First-principles data

## InSn in Fddd
r2SCAN results
average volume per atom: 26.9 Å3/atom

## AgSrSCl in P4/nmm, uniaxial strain ε = +1.2% along [001]
r2SCAN results
static dielectric constant: 33.3

## Zr2Ta2Au in I4/mmm
PBEsol results
remark: without LO-TO splitting
highest phonon wavenumber at q = 0 (without LO–TO splitting): 192 cm-1

## SnLaRbBr$_6$ in P312, under biaxial strain of +1% in the (11$\bar{2}$0) plane
sX-LDA results
calculated band gap: 3.96 eV

## Pt$_3$FeB$_2$ in Fmm2
PBEsol results
density of states within about 0.2 eV of the Fermi energy: 0.696 states/eV per atom
spin polarisation in the vicinity of the Fermi level: -43.76 %
maximum local spin moment: 2.430 Bohr magnetons

## Zr$_3$HfCN$_3$ in Pm$\bar{3}$m
BEEF-vdW results
ΔE$_f$: -1.53 eV atom⁻¹

## BaMg2Sb2 in C2/c
PET-OMat-S+D3(BJ) (machine-learned potential) results
ΔE$_f$: -0.67 eV atom⁻¹

## Ti2MoNi in P4/mmm
PBEsol results
orientation-averaged ρλ product: 9.210 10⁻¹⁶ Ω m²
ρλ figure of merit for basal-plane transport: 7.809 10⁻¹⁶ Ω m²
c-axis resistivity–mean free path product: 14.36 10⁻¹⁶ Ω m²
Hill-averaged Poisson ratio: 0.371
polycrystalline longitudinal sound velocity: 5.748 km/s
isotropic aggregate V$_S$: 2.600 km/s